Within r²SCAN, a (100) slab of YHfRu2 (P4/mmm, tetragonal) (top layer YHf, then 2 Ru and, on the other side, top layer 2 Ru, then YHf) is found to have a mean surface energy of 2.52 J/m² and a mean tensile surface stress averaged over directions of 0.7 N/m.

Within r²SCAN+U, a (210) slab of MgNiO2 (P4/mmm, tetragonal) (top layer MgO, then NiO and, on the other side, top layer NiO, then MgO) is found to have a mean surface energy of 1.61 J/m², a filled surface states above valence top of 0.40 eV, an empty surface states below conduction bottom of 0.74 eV and a mean tensile surface stress averaged over directions of 2.1 N/m.

Within r²SCAN+rVV10, a (111) slab of michenerite (BiPdTe) (top layer 3 Te, then 3 Bi and, on the other side, top layer Bi, then 4 Pd) is found to have a mean surface energy of 0.93 J/m² and a mean tensile surface stress averaged over directions of 1.0 N/m.

Within r²SCAN, the (11-20) surface of TmNi2Al3 (P6/mmm) (ending in half a plane of Al over Al and, on the other side, ending in half a plane of Al over Tm3Ni2Al) is found to have a mean surface energy of 1.82 J/m² and a mean tensile surface stress averaged over directions of 1.7 N/m.

Within r²SCAN, a (100) slab of Ba2YCu3O7 (Y-123) (Pmmm, orthorhombic) (top layer Ba2YO2, then Cu3O5 and, on the other side, top layer Cu3O5, then Ba2YO2) is found to have a mean surface energy of 1.43 J/m² and a mean tensile surface stress averaged over directions of 1.7 N/m.

A (001) slab of Ba2MgGa3Al4 (P-4m2, tetragonal) (top layer Ba, then Ga and, on the other side, top layer Al, then MgGa) was studied in r²SCAN, where its mean surface energy equals 1.00 J/m² and its mean tensile surface stress averaged over directions equals 0.6 N/m.

Within r²SCAN+U, a (10-11) slab of Co3Sb4O6F6 (R3, rhombohedral) (top layer F (out of OF), then F and, on the other side, top layer Sb, then O (out of OF) and OF) is found to have a mean surface energy of 0.59 J/m² and a mean tensile surface stress averaged over directions of 0.4 N/m.

Within r²SCAN, a (121) slab of SrAu2O4 (I4_1/a, tetragonal) (top layer Au, then O and, on the other side, top layer O, then O and Sr) is found to have a mean surface energy of 1.33 J/m² and a mean tensile surface stress averaged over directions of 0.8 N/m.

The (001) surface of ThNi2Si2 (I4/mmm) (ending in Th over Si and, on the other side, ending in Si over 2 Ni) was studied in r²SCAN, where its mean surface energy equals 1.91 J/m² and its mean tensile surface stress averaged over directions equals 0.6 N/m.

The (101) surface of ScMnFe (Imma) (ending in half a plane of Mn over Sc) was studied in r²SCAN, where its mean surface energy equals 1.92 J/m² and its mean tensile surface stress averaged over directions equals 1.4 N/m.

A (210) slab of Hg3CdTe4 (P-43m, cubic) (top layer a half layer of Te, then 2 Hg and, on the other side, top layer a half layer of Te, then HgCd) was studied in r²SCAN+rVV10, where its mean surface energy equals 0.39 J/m² and its mean tensile surface stress averaged over directions equals 0.2 N/m.

Within r²SCAN, a (111) slab of LiRuIn2 (Fm-3m, cubic) (top layer Li, then In and, on the other side, top layer In, then Ru) is found to have a mean surface energy of 0.97 J/m² and a mean tensile surface stress averaged over directions of 1.6 N/m.

A (100) slab of Ba2Pd3AuSb4 (P-4m2, tetragonal) (top layer BaPdAuSb2, then BaPd2Sb2 and, on the other side, top layer BaPd2Sb2, then BaPdAuSb2) was studied in r²SCAN+rVV10, where its mean surface energy equals 0.84 J/m² and its mean tensile surface stress averaged over directions equals 1.6 N/m.

A (100) slab of K4SrU3O12 (Im-3m, cubic) (top layer K4O2, then O and, on the other side, top layer O, then SrU3O8) was studied in r²SCAN, where its mean surface energy equals 0.70 J/m², its filled surface states above valence top equals 0.22 eV and its mean tensile surface stress averaged over directions equals 0.3 N/m.

A (10-10) slab of Co3N (tricobalt nitride) (P6_322, hexagonal) (top layer Co2N, then 2 Co) was studied in r²SCAN, where its mean surface energy equals 1.81 J/m² and its mean tensile surface stress averaged over directions equals 2.0 N/m.

Within r²SCAN, a (110) slab of pyrochlore iridate Y2Ir2O7 (top layer a half layer of O, then YIr and, on the other side, top layer a half layer of O, then YIrO3) is found to have a mean surface energy of 1.85 J/m² and a mean tensile surface stress averaged over directions of 0.1 N/m.

A (0001) slab of CaZnSn (P6_3mc, hexagonal) (top layer Zn, then Sn and, on the other side, top layer Ca, then Sn) was studied in r²SCAN, where its mean surface energy equals 0.85 J/m² and its mean tensile surface stress averaged over directions equals 0.3 N/m.

A (100) slab of MnInCr4S8 (F-43m, cubic) (top layer In, then Cr2S2 and, on the other side, top layer Cr2S2, then 2 S) was studied in r²SCAN, where its mean surface energy equals 0.69 J/m² and its mean tensile surface stress averaged over directions equals 1.6 N/m.

A (0001) slab of V3GaC2 (P6_3/mmc, hexagonal) (top layer V, then C and, on the other side, top layer Ga, then V) was studied in r²SCAN, where its mean surface energy equals 2.40 J/m² and its mean tensile surface stress averaged over directions equals 0.6 N/m.

A (101) slab of BaPdSi3 (I4mm, tetragonal) (top layer a half layer of Ba, then Si and Pd and, on the other side, top layer a half layer of Ba, then Si and Si) was studied in r²SCAN, where its mean surface energy equals 0.91 J/m² and its mean tensile surface stress averaged over directions equals 1.8 N/m.

A (100) slab of Sr2Ni4InSb3 (P-4m2, tetragonal) (top layer SrNi2InSb, then SrNi2Sb2 and, on the other side, top layer SrNi2Sb2, then SrNi2InSb) was studied in r²SCAN, where its mean surface energy equals 0.86 J/m² and its mean tensile surface stress averaged over directions equals 1.7 N/m.

Within r²SCAN+rVV10, the (111) surface of PbTe2 (Pa-3) (ending in half a plane of Pb over Te) is found to have a mean surface energy of 0.38 J/m², an empty surface states below conduction bottom of 0.12 eV and a mean tensile surface stress averaged over directions of 0.4 N/m.

Within r²SCAN, the (001) surface of Y3Au2In (P4/mmm) (ending in Y over Au and, on the other side, ending in In over Y) is found to have a mean surface energy of 1.25 J/m² and a mean tensile surface stress averaged over directions of 0.6 N/m.

A (110) slab of Ta3Ga2 (P4/mbm, tetragonal) (top layer Ta2Ga2, then Ga and, on the other side, top layer Ga, then Ta) was studied in r²SCAN, where its mean surface energy equals 2.77 J/m² and its mean tensile surface stress averaged over directions equals 2.1 N/m.

Within r²SCAN, a (0001) slab of Zr3O (P6_322, hexagonal) (top layer 3 Zr, then O and, on the other side, top layer O, then 3 Zr) is found to have a mean surface energy of 1.86 J/m² and a mean tensile surface stress averaged over directions of 0.8 N/m.

The (010) surface of Gd3BiO7 (P-1) (ending in 3 O over Gd and, on the other side, ending in O over O and 2 O) was studied in r²SCAN, where its mean surface energy equals 1.00 J/m², its filled surface states above valence top equals 0.25 eV, its empty surface states below conduction bottom equals 0.87 eV and its mean tensile surface stress averaged over directions equals 1.8 N/m.

The (110) surface of AgGaTeSe (I212121) (ending in Se over AgGa and, on the other side, ending in AgGaTe2 over Se) was studied in r²SCAN+rVV10, where its mean surface energy equals 0.42 J/m² and its mean tensile surface stress averaged over directions equals 0.7 N/m.

A (101) slab of HoRh2Si2 (I4/mmm, tetragonal) (top layer Rh, then Si and, on the other side, top layer Ho, then Rh) was studied in r²SCAN, where its mean surface energy equals 2.11 J/m² and its mean tensile surface stress averaged over directions equals 0.9 N/m.

Within r²SCAN, a (001) slab of La3Mn4Sn4 (Immm, orthorhombic) (top layer LaSn2, then La and, on the other side, top layer La, then 2 Mn) is found to have a mean surface energy of 1.13 J/m² and a mean tensile surface stress averaged over directions of 1.1 N/m.

Within r²SCAN+rVV10, a (10-14) slab of MgZnTeSe (R3m, rhombohedral) (top layer Zn, then TeSe and, on the other side, top layer Mg, then TeSe) is found to have a mean surface energy of 0.65 J/m², a filled surface states above valence top of 0.48 eV and a mean tensile surface stress averaged over directions of 0.5 N/m.

A (100) slab of Zn2Ge2AsP3 (C2, monoclinic) (top layer a half layer of AsP, then ZnGe) was studied in r²SCAN, where its mean surface energy equals 0.91 J/m², its empty surface states below conduction bottom equals 0.64 eV and its mean tensile surface stress averaged over directions equals 1.2 N/m.

Within r²SCAN, the (101) surface of Y3ScAl4 (P4/mmm) (ending in Y over Y and, on the other side, ending in Al over Al) is found to have a mean surface energy of 1.48 J/m² and a mean tensile surface stress averaged over directions of 0.9 N/m.